Computed values

| Formula | Symmetry | System | Functional | S at carrier concentration 1e+18 cm⁻³ and T = 300 K [μV/K] | S at carrier concentration 1e+19 cm⁻³ and T = 300 K [μV/K] | S at carrier concentration 1e+20 cm⁻³ and T = 300 K [μV/K] | S at carrier concentration 1e+21 cm⁻³ and T = 300 K [μV/K] |
|---|---|---|---|---|---|---|---|
| CaZn2As2 | #164 | conduction electrons | HSE06 + spin-orbit coupling | -502 | -308 | -138 | -34 |